Computed values

At the rev-vdW-DF2 level, BiInS3 [R-3] (remark: doubtful: it includes the strain energy of another functional's geometry) shows a heat of formation of -0.53 eV atom⁻¹.
At the PBEsol+D3(BJ) level, Rb4TeHI [No. 107] shows a heat of formation of -1.03 eV atom⁻¹.
According to DFT (PBEsol), Li2TlAlSe4 [No. 82] has a heat of formation of -0.83 eV atom⁻¹.
According to optB86b-vdW, Ca2Zn4AlGa3 [C222] (remark: doubtful: it includes the strain energy of another functional's geometry) has a heat of formation of -0.34 eV atom⁻¹.
At the HSE06 hybrid DFT level, CdHg2In3Sb3O3 [No. 8] shows a heat of formation of -0.39 eV atom⁻¹.
According to r2SCAN+rVV10, Au2CrO2 [P-3m1] has a heat of formation of -1.26 eV atom⁻¹.
According to HSE06 hybrid DFT, GeSbTe3 [No. 160] (remark: doubtful: it includes the strain energy of another functional's geometry) has a heat of formation of -0.01 eV atom⁻¹.
At the DFT (PBEsol) level, NaSrP [No. 216] shows a heat of formation of -0.79 eV atom⁻¹.
According to PET-OMat-S (machine-learned potential), Ag3Cu2In [P-6m2] has a heat of formation of 0.13 eV atom⁻¹.
At the PET-OMat-S (machine-learned potential) level, KYTe2 [No. 164] shows a heat of formation of -1.40 eV atom⁻¹.
At the DFT-LDA level, MgCdHg2Te4 [No. 121] shows a heat of formation of -0.36 eV atom⁻¹.
According to optB86b-vdW, CdZn3S3Te [Cm] (remark: doubtful: it includes the strain energy of another functional's geometry) has a heat of formation of -0.65 eV atom⁻¹.